DFT results

compound, symmetry, case, functional, remark, result
baddeleyite (ZrO2), -, "Sr-Cl pair (Sr_Zr–Cl_O), charge -2, spin 1/2, on the O site with 3 Zr at a mean 2.09 Å, about C1 symmetry, nucleus: Zr with 6 O at 2.03 to 2.30 Å and 1 Cl at 2.49 Å, with the most spin", r2SCAN on HSE06 geometries, "hardly checked against measurements for such a metal; much of the isotropic part may be the PAW potential's error; the isotropic part is numerically unsure by about 3 MHz; the orbital term is left out, and may be large; the isotropic part lacks core polarization; in a test radical the isotropic part was over 25% off the all-electron value", ⁹¹Zr isotropic hyperfine coupling constant 46.2 MHz
amorphous Al2O3 surface with an F coverage of 7.2 nm⁻², -, "ligand transfer F* + HCOOH → HCOO* + HF, which hands HCOO to a top Al atom (originally bonded to 2 O and 2 F), 1.11 nm² surface cell", r2SCAN+rVV10, "not checked against measurements; one patch of a glass that a learned potential made; the ligand ends on another atom; the surface is metastable, as it has a lower form", ΔE_r from the lowest-energy bound state found to the separated products 1.30 eV
rutile (TiO2), -, "Ru substituting for Ti (Ru_Ti), total spin moment of 3 μB in the +1 charge state and 2 μB in the 0 charge state, with a metastable structure in the +1 charge state", HSE06 + one-dimensional multiphonon theory, "depends on the cell's size; from an extrapolated curve; other routes probably dominate; depends on where the coupling is taken; such values missed their lab check badly, and real capture can be far faster", "σ_n (direct multiphonon, 300 K, q = +1) 1.7e-19 cm²; σ_n (direct multiphonon, 150 K, q = +1) 9e-20 cm²; σ_n (direct multiphonon, 450 K, q = +1) 4e-19 cm²; direct multiphonon rate coefficient for electron capture at room temperature into the defect with initial charge q = +1 2.2e-12 cm³/s; E_a of the electron capture cross section around 300 K, defect initially in charge state +1 0.04 eV"
bare surface of amorphous InGaZnO4, -, "band of the antisymmetric deformation of CH3 bonded to Al (2 modes per cell) at the reacting site after the step AlMe2* → AlMe* + Me* (earlier: AlMe3 monomer dissociates at its bond to Me), cell area 1.2 nm²", DFT (PBEsol), "not checked against measurements; one small patch, and a learned potential made the glass; the product may have lower forms; rough, from few k-points", IR band intensity per simulation cell (sum over both field directions parallel to the surface) 2.6 km/mol
"cleavage of the B–N bond between B(NH2)2 and NHB(NH2)2 by HF (aq), cluster model of BN", -, "1 M etchant, 3 more waters treated explicitly, associative channel", r2SCAN-D4/SMD//B3LYP-D4, this method missed its lab check, "relative Gibbs energy of the pre-reactive complex (25 °C, separated reactants as zero) 0.0 kJ/mol; ΔG‡(TS1) vs. separated reactants (B–F formation, 25 °C) 31.3 kJ/mol; free energy of intermediate 1 (adduct) at 25 °C with respect to the separated reactants -16.3 kJ/mol; G_rel of intermediate 2 (adduct, 25 °C, reference: reactants at infinite separation) 19.2 kJ/mol; ΔG(INT3, adduct) vs. separated reactants at 25 °C 4.4 kJ/mol; G(TS4) − G(separated reactants) for B-N cleavage at 25 °C 23.5 kJ/mol"
Si3Ge (P-4m2) with P on 1.04% of the Si sites (3.8×10²⁰ cm⁻³), -, "ordered alloy, periodic array of neutral dopants, site beside 4 Si, at the undoped r2SCAN lattice, site symmetry -42m, no spin-orbit coupling", LAK on r2SCAN geometries, "not checked against measurements; another form is close in energy, and other methods may prefer it", "E_C at 0.33 of ΓZ minus E_CBM (undoped host) 0.156 eV; Δ energy of the conduction valley 0.33 of the way from Γ to Z above the CBM, doped vs. undoped -0.023 eV"
interstitial In near the a-Al2O3/a-InGaZn4O7 interface, -, "4.6 Å into the amorphous Al2O3 from interface 1, bonded to 5 O at charge +3, bonded to 1 Al + 3 O at charge +1", TASK, one site in one model; includes a wider rearrangement of the stack; not converged with the cell's size; the same calculation in HSE06 missed its lab check, defect level (+3/+1) above E_V of a-InGaZn4O7 1.88 eV
"ZnEt2 adsorbed on GaAs(110), with one OH on each top Ga and one H on each top As", -, "adsorbed as the whole molecule, 0.74 per square nanometre", r2SCAN+rVV10, "the surface is metastable, as it has a lower form", net charge of the adsorbed species by Bader partitioning -0.03 e; vacuum-level change caused by the adsorbate 0.11 eV
Ga2O3 in the amorphous phase, -, "O atom (bonded to 3 Ga; 3.70 Å from the defect) at interstitial H (charge -1; as H on metal; nearest metals Ga at 1.5 Å, Ga at 2.6 Å, Ga at 2.6 Å, Ga at 2.7 Å and Ga at 3.4 Å)", DFT (r2SCAN), such values missed their lab check; a learned potential made the glass; usually not the lowest form at this charge, ¹⁷O C_Q 4.51 MHz; η (EFG) 0.62
the reaction NH3* → NH2* + H* on Ru(0001) precovered with 5.9 C2H5 per nm², -, 1.02 nm² cell, RPBE//rev-vdW-DF2, not checked against measurements, reaction energy at infinite separation of the adsorbed species 0.06 eV
"amorphous multicomponent oxide with In, Ga and Zn cations in a mole ratio of 10:1:1", -, "Zn atom (bonded to 4 O; 3.67 Å from the defect) at an O vacancy holding one H (charge +1; as H on metal; the missing O was bonded to 2 In and 1 Ga; nearest metals Ga at 2.0 Å, In at 2.3 Å, In at 2.7 Å, Zn at 3.7 Å and Ga at 3.8 Å)", LAK on r2SCAN geometries, such values missed their lab check; a learned potential made the glass, ⁶⁷Zn C_Q -25.4 MHz
Ga3AlP4, P-43m, "Pt on Al's site, an ordered alloy", DD-RSH-CAM, -, "closest platinum–phosphorus distance, charge state -2 2.32 Å; off-centre displacement of the Pt atom at charge -2 0.01 Å; closest platinum–phosphorus distance, charge state -3 2.30 Å; off-centre displacement of the Pt atom at charge -3 0.01 Å"
hexagonal La2O3, P-3m1, "Ti substituting for La (Ti_La), charge 0, spin 1/2, about Cs symmetry, nucleus: O with 1 Ti at 1.91 Å and 3 La at 2.50 to 2.58 Å, 1.91 Å from the atom with the most spin, mean of 2 alike", r2SCAN on HSE06 geometries, in a test radical the isotropic part was over 25% off the all-electron value, isotropic hyperfine parameter a for ¹⁷O 4.23 MHz; uniaxial hyperfine constant b of the oxygen-17 nucleus (A∥ = a + 2b) -0.85 MHz
an extra In atom in amorphous Ga2O3, -, Fermi level at mid-gap, HSE06 on r2SCAN geometries, not checked against measurements; a learned potential made the glass, energetically favored charge state 3 e
Al3Sc, Pm-3m, "free-standing 1.3 nm thick (110) film, 9 atomic layers, both faces Al-terminated, with 4.2 F atoms/nm² adsorbed in an ordered layer on the top face", DFT (r2SCAN), -, N(E_F) per atom of the conductor 0.390 states/(eV atom)
lattice diffusion of Ti in fcc Ir, -, -, DFT (PBEsol), the same calculation in r2SCAN missed its lab check, Q (formation + migration) 4.80 eV